Computed values

formula  space group  system  functional  remark  result  experiment
Sr4RuFeO8  Cmmm  -  PBE+U  -  mean atomic volume 14 A^3/atom  -
silicon(IV) oxide  Ima2  -  DFT-PBEsol  -  formation energy from the elements -2.9 eV atom⁻¹  SiO2 (alpha, P3121): formation enthalpy -910.94 kJ/mol (298 K)
WC-type niobium(III) nitride  P-6m2  -  DFT-PBEsol  without LO-TO splitting  top zone-centre optical mode 550 cm⁻¹  -
Cu2Ti3TeP6O24  R3  (0001) biaxial strain, ε = +1.5%  DFT (r2SCAN)  -  strain along the (0001) plane normal -1.602 %  -